Calculated properties

According to r2SCAN, an O atom (bonded to 1 In, 1 Ga and 1 Zn; to 2 In, 1 Ga and 1 Zn without the defect; 3.69 Å from the defect) at interstitial H (charge -1; as a hydroxyl; nearest metals Zn at 2.6 Å, In at 2.7 Å, Ga at 2.8 Å, In at 2.9 Å and In at 2.9 Å) in a-InGaZnO (In:Ga:Zn = 5:1:6) (remark: not checked against measurements; a learned potential made the glass; it may ionize in a larger cell; metals trap two of the electrons, and in HSE06 such forms are almost never as stable as charge +1; without the cell's charged background, about 0.2 eV higher per unit of positive charge; with the core hole its sign may differ) has an initial-state O 1s core-level binding energy shift relative to the O average in the defect-free film of 0.00 eV and an O 1s BE shift (initial state only, same atom, defective minus pristine) of -0.12 eV.
According to HSE06 on r²SCAN geometries, an O atom (bonded to 2 Ga and 1 Zn; 3.40 Å from the defect) at an O vacancy (charge +2; the missing O was bonded to 2 In and 1 Ga; nearest metals Ga at 2.4 Å, In at 2.4 Å, In at 2.4 Å, Zn at 3.0 Å and In at 3.6 Å) in amorphous In-Ga-Zn oxide (In:Ga:Zn = 1:2:1) (remark: such values missed their lab check; a learned potential made the glass) has a ¹⁷O quadrupole coupling constant (C_Q) of 4.68 MHz.
According to harmonic transition-state theory on rev-vdW-DF2, the reaction Pt(CH3)3(Cp)* → Pt(CH3)2(Cp)* + CH3* on Si-terminated PtSi(011) (axes b < a < c) precovered with 3.8 CH3 per nm² (surface cell area 1.58 nm²) (remark: this method missed its lab check on clean surfaces' barriers; the saddle is mainly another motion than the bond's breaking; may be too fast, as any rise to the separated fragments isn't counted) has a base-10 logarithm of the forward reaction rate constant in s⁻¹ at 200 °C of 4.7, a base-10 logarithm of the forward reaction rate constant in s⁻¹ at 300 °C of 6.2, a base-10 logarithm of the forward reaction rate constant in s⁻¹ at 400 °C of 7.2 and a log10(reaction probability per collision from the gas) at 300 °C, site blocking by the layer ignored of -0.5.
According to r²SCAN+rVV10, the etch step (*O)3SiF + HF(g) + HF(g) → (*O)2SiF2 + *OH + HF(g) (HF breaking the Si-O back bond, with a second HF as the proton's relay; once the site has reacted with 1 HF) on adsorbate-free α-quartz SiO2(0001) terminated by siloxane bridges (1.44 nm² surface cell) (remark: this method missed its lab check on barriers; a better way to the gas may need less) has an overall energy barrier (largest increase from any state to a subsequent one, including desorption) of 0.90 eV.
According to rev-vdW-DF2, CoH(PF3)4* → Co(PF3)4* + H* on I-precovered, Si-terminated CoSi2(111) (4.7 I/nm²) (surface cell area 1.49 nm²) (remark: this method missed its lab check on clean surfaces' barriers) has an activation energy from the adsorbed reactant of 0.76 eV, an energy of the activated complex relative to the reactant in the gas phase of 0.28 eV and a change in transition-state energy from the clean surface, with both energies relative to the gas of -0.05 eV.
At the r²SCAN+rVV10 level, an O atom (bonded to S, and to Ti of the surface) of intact adsorbed SO2 on bare C54-TiSi2(001) (coverage 0.64 per nm²) (remark: the thin slab distorts; the surface is metastable, as it has a lower form; at best metastable, as a reacted form is lower) shows an oxygen–sulfur bond length of 1.55 Å, an adsorbate–surface O–Ti bond length of 2.03 Å and a height h above the top non-H atom of the adsorbate-free slab of 2.0 Å.
At the HSE06 level, an Au-for-Ti substitution in tetragonal lead titanium oxide shows a nearest-neighbour Au–O distance, charge state -3 of 1.98 Å and a distance of the Au atom from the lattice site, charge -3 of 1.04 Å.
At the r²SCAN+rVV10 level, (CH3)2NH adsorbed on the clean Ru(10-10) surface (undissociated, 1.09 molecules/nm²) shows a shortest adsorbate–surface N–Ru distance of 2.18 Å and a largest change in C-N bond length on adsorption of 0.021 Å.
At the r²SCAN+rVV10 level, the reaction O-H* + SiH2(NHtBu)2 → O-SiH2(NHtBu)* + tBuNH2 (first ligand exchange) on hydroxylated monoclinic HfO2(-111), with 2.3 terminal OH and 2.3 bridging OH per nm² (1.31 nm² cell) shows a vacuum-aligned highest occupied eigenvalue of the initial slab of -7.02 eV, a pre-reaction slab LUMO (vs. vacuum) of -2.18 eV, a highest occupied level of the slab relative to the vacuum level after the reaction and removal of any gaseous product of -6.20 eV and a position of the reacted slab's lowest empty electronic state relative to E_vac after release of any product gas of -1.60 eV.
According to ωB97M-V/C-PCM//B3LYP-D4, the aqueous cleavage of the Si-Si bond of SiH-Si at a corner of a ten-atom cage cut from silicon and capped with H, as on a (111) face (a cluster model of silicon) by water (helped by H3PO4) (3 further explicit waters, etchant at 1 mol/L, associative path) (remark: this method missed its lab check; in ωB97M-V/SMD it lies below a neighboring minimum, so is no barrier from that side) has a ΔG(separated reactants → TS2) for Si–Si bond cleavage at 25 °C of 150.1 kJ/mol and a free energy of the third transition state (2 hydrogen transfers) relative to the isolated reactants at 25 °C of 141.3 kJ/mol.
According to harmonic transition-state theory on RPBE//rev-vdW-DF2, the reaction MoF6* + B* → MoF5* + BF* on Mo(110) precovered with 23.2 B per nm² (1.12 nm² cell) (remark: a ligand has nearly left the adsorbed molecule; the path's real top is probably higher; only an estimate, as no saddle converged) has a base-10 logarithm of the per-site reverse rate constant in s⁻¹ at 300 °C and unit coverages of 4.7.
According to HISS, an O vacancy defect near the interface of an amorphous Al2O3 film with a β-Ga2O3(-201) substrate (1.4 Å deep in the a-Al2O3 layer measured from interface 1, bonded to 3 Al) (remark: one site in one model; a metastable level in HSE06; the same calculation in HSE06 missed its lab check) has an ε(+1/0) above the β-Ga2O3 valence band maximum of 4.34 eV.
According to r2SCAN, an ordered alloy formed by replacing 1 out of every 8 In atoms with Mg in InP (indium(III) phosphide) (space group F-43m) (neutral In7MgP8 supercell, space group F-43m, (111)[11-2] shear, all other stress components relaxed) has an ε⊥ (normal to the slip plane) at shear strain γ = 38.5% of -2.3 %, an ε⊥ (normal to the slip plane) at shear strain γ = 40.2% of -2.4 % and an ε⊥ (normal to the slip plane) at shear strain γ = 42% of -2.5 %.
At the r²SCAN+rVV10 level, the band of the rock of CH3 bonded to N (the higher in wavenumber of 2 such; 3 modes per cell) at the reacting site after the step O-H* + Hf(NMe2)4 → O-Hf(NMe2)3* + HNMe2 on (0001) face of 4H-SiC with each surface silicon capped by a single OH group (cell area 1.0 nm²) (remark: an idealized termination; the product may have lower forms) shows a harmonic band position averaged over modes with intensities as weights of 1266 cm⁻¹.
At the PBEsol on r²SCAN geometries level, Ti diffusing by the vacancy mechanism in NbN (niobium mononitride) (space group P-6m2) (on the Nb sublattice, in a pair with one Nb vacancy) (remark: the same calculation in r2SCAN missed its lab check) shows a Q at fixed vacancy concentration of 2.88 eV.
According to LAK on r²SCAN geometries, a Ga atom (bonded to 5 O; to 4 O without the defect; 2.53 Å from the defect) at an O vacancy with one H 4.1 Å away (charge -1; as H on metal; the missing O was bonded to 2 Ga and 1 Zn; the metals nearest to the vacant site are Zn at 1.3 Å, Ga at 1.4 Å, Ga at 2.5 Å, Ga at 3.3 Å and Ga at 3.7 Å) in non-crystalline Ga-Zn oxide of metal composition Ga:Zn = 2:1 (remark: such values missed their lab check; a learned potential made the glass; metals trap two of the electrons; includes a lasting rearrangement of the glass) has a ⁷¹Ga C_Q of 7.0 MHz.
According to harmonic transition-state theory on RPBE//rev-vdW-DF2, the elementary step Rh(CH2CHCH2)(CO)2* → Rh(CH2CHCH2)(CO)* + CO* on RhAl(110) (Al/Rh termination) precovered with 2.0 CH3CH(CH2)CH3 per nm² (surface cell area 1.01 nm²) (remark: the layer rearranges into a higher form than its reference, and a lower one may exist; may be too fast, as any rise to the separated fragments isn't counted) has a base-10 logarithm of the forward reaction rate constant in s⁻¹ at 200 °C of 13.0, a base-10 logarithm of the forward reaction rate constant in s⁻¹ at 300 °C of 13.1, a base-10 logarithm of the forward reaction rate constant in s⁻¹ at 400 °C of 13.1 and a log10(reaction probability per collision from the gas) at 300 °C, site blocking by the layer ignored of -0.1.
According to RPBE on r²SCAN geometries, Sc on Hf's site in Hf (space group P63/mmc) (remark: not checked against measurements) has a solution energy of Sc relative to bulk Sc of -0.09 eV.
According to PBE0-D3(BJ)/SMD//B3LYP-D4, the aqueous reaction in which the HO2⁻ anion oxidizes the silicon–tin bond of the SiGeSn model cluster SiH3-SnH3 (explicit solvation by 3 extra waters, 1 molar etchant, oxidation in more than one elementary step) (remark: this method missed its lab check) has a Gibbs free energy barrier at 25 °C (largest rise from the reactants or any preceding minimum) of 32.9 kJ/mol and a log10 of the pseudo-first-order Eyring rate constant per bond in s⁻¹ at 25 °C and 1 mol/L etchant of 7.0.
According to HSE06, an O vacancy with 2 N in place of 2 O beside it near the interface of orthorhombic Hf0.5Zr0.5O2(100) on amorphous SiO2 (0.7 Å beyond interface 1, inside orthorhombic Hf0.5Zr0.5O2) (remark: one site in one model; a metastable level; involves a charge at which two N have bonded as N2 or its anion; the defect moves or rebonds away from this site; includes a wider rearrangement of the stack; this method missed its lab check) has a Fermi energy, from the orthorhombic Hf0.5Zr0.5O2 VBM, at which charge states +5 and +4 are equally stable of 1.35 eV, a Fermi energy, from the orthorhombic Hf0.5Zr0.5O2 VBM, at which charge states +3 and +2 are equally stable of 3.50 eV and a Fermi energy, from the orthorhombic Hf0.5Zr0.5O2 VBM, at which charge states +2 and +1 are equally stable of 4.16 eV.
According to LDA on r²SCAN+rVV10 geometries, a shorted capacitor of wurtzite Al0.67Sc0.33N (0001) between Ti-ended TiN(111) electrodes (8 cation planes thick, ordered alloy with zigzag chains of the rarer cation, rock-salt TiN strained to fit the film, abrupt single-domain model, with 1/3 N removed and 1/3 O added for each outermost cation at its top interface) (remark: not checked against measurements; the electrode is strained by up to 5.6%; a band edge may be pinned at the Fermi level) has a ΔΦBn (mean of top and bottom interfaces, up minus down polarization) of -0.32 eV.
At the PBEsol on rescaled r²SCAN geometries level, a free-standing 1.3 nm thick (0001) film of TaN (space group P-6m2) (9 atomic layers, both faces Ta-terminated, with 6.7 H atoms/nm² adsorbed in an ordered layer on the top face) (remark: not checked against measurements) shows a hydrogen adsorption energy ΔE_ads per adatom (referenced to ½ H2, negative if favorable, without zero-point correction) of -1.45 eV.
At the HSE06 level, a pair made of a Hf-for-La substitution and a vacant O site in A-lanthanum(III) oxide (charge -2, spin 3/2, on the O site with 4 La at a mean 2.39 Å, about C3v symmetry, nucleus: O with 5 La at 2.42 to 2.80 Å, 5.28 Å from the atom with the most spin, mean of 3 alike) (remark: the ground state is unsure) shows a ¹⁷O A-tensor eigenvalue of smallest magnitude of 0.83 MHz, a ¹⁷O A-tensor eigenvalue of intermediate magnitude of 0.91 MHz, a largest-magnitude principal value of the ¹⁷O hyperfine tensor of 1.33 MHz and a core contribution to the ¹⁷O Fermi contact term of -0.17 MHz.
At the r²SCAN+rVV10 level, single Mg atom on free-standing monolayer 1H-MoTe2 with one Te of the top layer substituted by O (at the saddle point for penetration through the sheet) shows an energy cost of deforming the sheet of 2.69 eV.
At the RPBE//rev-vdW-DF2 level, SiHCl3 adsorbed on Ru/Si-terminated CsCl-type RuSi(110) precovered with 14.4 Si per nm² (0.97 nm² cell) (remark: the same calculation in rev-vdW-DF2 missed its lab check on clean surfaces) shows an E_ads (negative if bound) of 0.22 eV.
According to RPBE, a 4-atom Pt cluster on bare RuO2(110) (unreacted with the surface) (remark: the same calculation in r2SCAN+rVV10 missed its lab check; the slab's magnetism may be an artefact) has a relative energy of the upright or heaped isomer with respect to the flat-lying isomer of -0.25 eV.
According to r2SCAN, a pair made of a C-for-As substitution and a Si-for-Ga substitution in GaAs (gallium(III) arsenide) (charge 0, C3v symmetry, local vibrational mode: the 2nd highest of 4, 2-fold degenerate) has a harmonic vibrational frequency of 518 cm⁻¹, a harmonic frequency calculated in the 64-atom host supercell with one k-point of 528 cm⁻¹, a harmonic frequency with the defect's ²⁸Si replaced by ³⁰Si of 518 cm⁻¹ and a harmonic frequency with ¹³C substituted for ¹²C at the defect C atom of 500 cm⁻¹.
At the r²SCAN-D4//ωB97X-D3(BJ) level, the gas-phase dissociative electron attachment e⁻ + TiCl3(hmds) → TiCl2(hmds) + Cl⁻ (hmds: bis(trimethylsilyl)amido) (remark: not checked against measurements) shows a minimum energy thermochemically required for the reaction at 0 K of 0.72 eV.
According to ωB97M-V/C-PCM//B3LYP-D4, the neutral hydrolysis of the B–O bond of the borosilicate glass model cluster B(OH)2–OSi(OH)3 in water (in neat water with 4 additional explicit waters, associative route) (remark: this method missed its lab check) has a Gibbs free energy barrier at 25 °C (largest rise from the reactants or any preceding minimum) of 63.0 kJ/mol and a log10(k_Eyring/s⁻¹) per bond at 25 °C in pure water of 1.8.
At the r²SCAN ΔSCF on r²SCAN+rVV10 geometries level, a surface N atom (bonded to 3 Si; 2.0 Å below the adsorbate-free surface's top heavy atom; one of 2 alike) beside intact adsorbed acetic acid on clean β-Si3N4(10-10) surface (surface coverage 0.76 nm⁻²) (remark: its lab check passed, but had no case like this; at best metastable, as a reacted form is lower; a bond of the surface opens) shows a N 1s core-level binding energy (CLBE, from the surface's pre-adsorption vacuum level, aligned to one measured peak) of 403.17 eV, an EB(N 1s) − EB(substrate N 1s) of -0.34 eV, an initial-state contribution to the N 1s core-level shift relative to the substrate peak of -0.15 eV and a screening component of the substrate-referenced nitrogen 1s binding-energy shift of -0.19 eV.
According to binary-encounter-Bethe (BEB) theory on G0W0 levels//ωB97X-D3(BJ), gaseous Ru(OH) (name: hydroxoruthenium) (remark: not checked against measurements) has an electron-impact TICS at 50 eV of 9.70 Å², an electron-impact TICS at 70 eV of 10.1 Å², an electron-impact TICS at 100 eV of 9.85 Å², an electron-impact TICS at 200 eV of 8.00 Å², an electron-impact TICS at 500 eV of 4.82 Å² and an electron-impact TICS at 1000 eV of 2.95 Å².
At the r²SCAN with a full core hole level, the mean spectrum of 8 random O atoms in low-density a-InGaZnO4 model with ρ = 5.53 g·cm⁻³ (no defects, quench #6, broadening = 1 eV, energy calibrated to expt. ZnO peak) (remark: such values missed their lab check; a learned potential made the glass) shows a X-ray absorption onset E_onset at the O K edge (0.25 Mb criterion) of 532.15 eV, an absorption-weighted mean photon energy ⟨E⟩ at the O K edge from 528 to 548 eV of 538.64 eV and an energy of the sole O K-edge XANES peak of 535.3 eV.